DD-RSH-CAM, as a correction to r²SCAN+rVV10 gives the (010) surface of LiGaO2 [Pna21] an IP (DD-RSH-CAM) of 9.31 eV and an electron affinity (EA) from the DD-RSH-CAM hybrid functional of 2.13 eV. DD-RSH-CAM, as a correction to r²SCAN predicts that sodalite-type tetracalcium trialuminate(110) (remark: a learned potential puts a cut that couldn't be used 0.45 J/m² lower) has an IP (DD-RSH-CAM) of 9.22 eV and an electron affinity (EA) from the DD-RSH-CAM hybrid functional of 1.23 eV. DD-RSH-CAM, as a correction to r²SCAN gives the (11-20) surface of LiBC [P63/mmc] (remark: about 0.9 eV more on a face of like energy) an IP (DD-RSH-CAM) of 4.17 eV and an electron affinity (EA) from the DD-RSH-CAM hybrid functional of 2.53 eV. DD-RSH-CAM, as a correction to r²SCAN+rVV10 gives Ag2SnSeS2(100) [Cmc2_1] an IP (DD-RSH-CAM) of 6.07 eV and an electron affinity (EA) from the DD-RSH-CAM hybrid functional of 4.59 eV. DD-RSH-CAM, as a correction to r²SCAN gives MgAlON(010) [Pca2_1] (against: water) an IP (DD-RSH-CAM) of 5.58 eV and an electron affinity (EA) from the DD-RSH-CAM hybrid functional of -0.07 eV. DD-RSH-CAM, as a correction to r²SCAN+rVV10 gives La3AgSiS7(10-10) [P6_3] an IP (DD-RSH-CAM) of 6.43 eV and an electron affinity (EA) from the DD-RSH-CAM hybrid functional of 3.37 eV. DD-RSH-CAM, as a correction to r²SCAN+rVV10 gives the (010) surface of MgNbO4 [P-1] an IP (DD-RSH-CAM) of 7.63 eV and an electron affinity (EA) from the DD-RSH-CAM hybrid functional of 1.39 eV. DD-RSH-CAM, as a correction to r²SCAN+rVV10 gives MgAl2SiN4(102) [I-42m] an IP (DD-RSH-CAM) of 7.20 eV and an electron affinity (EA) from the DD-RSH-CAM hybrid functional of 1.70 eV.